Simulation summary

Within HSE06+D3(BJ), a vanadium atom occupying a hafnium lattice site (10-fold site) in Hf3Te2 (I4/mmm) (1 in 15) is found to have a ΔE_sub of 0.9 eV.

Within optB88-vdW, a tellurium atom occupying a selenium lattice site (site 2 of 3) in ZrPt2S3Se3 (P3m1) (1 in 12) (remark: doubtful: it includes the strain energy of another functional's geometry) is found to have a ΔE_sub of 0.2 eV.

Within optB88-vdW, a potassium atom occupying a calcium lattice site in Ba2CaTaO6 (C2/m) (1 in 4) (remark: doubtful: it includes the strain energy of another functional's geometry) is found to have a ΔE_sub of 6.2 eV.

Within DFT (r2SCAN), a tungsten atom occupying an aluminum lattice site in Ti2AlC MAX phase (1 in 8) is found to have a ΔE_sub of 2.6 eV.

Within DFT (r2SCAN), a gold atom occupying a silver lattice site in Hf3Mn2Ag (P4/mmm) (1 in 4) is found to have a ΔE_sub of -1.1 eV.

A lead atom occupying a titanium lattice site in B11 TiAg (P4/nmm) (1 in 16) was studied in hybrid DFT (HSE06), where its ΔE_sub equals 0.9 eV.

An iodine atom occupying a tellurium lattice site (4-fold site) in Hf3PTe3 (P21/m) (1 in 12) was studied in hybrid DFT (HSE06), where its ΔE_sub equals 0.4 eV.

Within DFT (LDA), an antimony atom occupying a sulfur lattice site (site 2 of 4) in Hf3SnS4Se4 (P3m1) (1 in 12) (remark: doubtful: it includes the strain energy of another functional's geometry) is found to have a ΔE_sub of 3.0 eV.

A titanium atom occupying a zirconium lattice site (site 3 of 3) in HfZr5P6 (C2/m) (1 in 15) was studied in DFT (r2SCAN), where its ΔE_sub equals 0.8 eV.

Within DFT (LDA), an indium atom occupying a silver lattice site in orthorhombic silver aluminate (1 in 8) (remark: doubtful: it includes the strain energy of another functional's geometry) is found to have a ΔE_sub of -0.9 eV.

Within DFT (r2SCAN), an indium atom occupying a germanium lattice site in Ag2GeS3 (Cmc21) (1 in 6) is found to have a ΔE_sub of -0.1 eV.

Within hybrid DFT (HSE06), a phosphorus atom occupying an arsenic lattice site in lautite (CuAsS) (1 in 16) is found to have a ΔE_sub of -0.1 eV.

A phosphorus atom occupying a selenium lattice site (6-fold site) in Sb10Se3 (R-3m) (1 in 12) was studied in DFT (LDA) (remark: doubtful: it includes the strain energy of another functional's geometry), where its ΔE_sub equals 0.8 eV.

An oxygen atom occupying a nitrogen lattice site (next to 4 Hf and 2 Zr) in HfZr3TiN5 (I4mm) (1 in 25) was studied in DFT (PBEsol), where its ΔE_sub equals -1.1 eV.

Within DFT (PBEsol), a gallium atom occupying an indium lattice site in TiAuIn2 (P4/mmm) (1 in 16) is found to have a ΔE_sub of -0.2 eV.

A zinc atom occupying a thallium lattice site in DyTl3 (Pm-3m) (1 in 24) was studied in hybrid DFT (HSE06) (remark: doubtful: it includes the strain energy of another functional's geometry), where its ΔE_sub equals -6.9 eV.